Simulation summary

formula & symmetry & functional & result \\
\hline
RhTa₃ & Pm3̄n & r²SCAN & mass per unit volume 15.81 g/cm3; avg. NN distance rNN 2.645 Å; unit-cell parameter a 5.138 Å; average Rh-site bond length (12 nearest neighbors) 2.872 Å \\
Ca4ZnSe5 & R-3m & r²SCAN & mass per unit volume 4.196 g/cm3; avg. NN distance rNN 2.888 Å; unit-cell parameter a 4.112 Å; cell parameter along the c axis 50.30 Å; average Ca-site bond length (6 nearest neighbors) 2.946 Å \\